Cs2Te2Se (Cc); PBEsol; mass density: 4.99 g/cm3; energy above the lowest-energy combination of other phases: 9 meV/atom
BaCr2VO6 (Cmc2_1); r²SCAN+U; mass density: 4.59 g/cm3; energy above the lowest-energy combination of other phases: 71 meV/atom
CuScTe2 (P-3m1), NM calculation; r²SCAN+rVV10; mass density: 6.46 g/cm3; atomisation energy per atom: 4.19 eV per atom
ZnBe4Te5 (I-4); r²SCAN+rVV10; mass density: 5.24 g/cm3; energy above the lowest-energy combination of other phases: 6 meV/atom; atomisation energy per atom: 3.44 eV per atom
BAs3O6 (P2_1); r2SCAN; mass density: 3.51 g/cm3; energy above the lowest-energy combination of other phases: 46 meV/atom; atomisation energy per atom: 4.72 eV per atom
Sc3Ti3Fe5Cu3Sn4Sb2 (P3m1); r2SCAN; mass density: 7.06 g/cm3; atomisation energy per atom: 4.33 eV per atom; density of states at the Fermi level: 0.37 per eV per atom
Co2P (P-6); r2SCAN; mass density: 7.77 g/cm3; energy above the lowest-energy combination of other phases: 59 meV/atom; atomisation energy per atom: 4.68 eV per atom; density of states at the Fermi level: 0.16 per eV per atom; vs lab value: Co2P (Pnma): density 7.55 g/cm³ (X-ray)
V2BC (Cmcm); r2SCAN; mass density: 5.69 g/cm3; energy above the lowest-energy combination of other phases: 46 meV/atom; atomisation energy per atom: 6.51 eV per atom; density of states at the Fermi level: 0.49 per eV per atom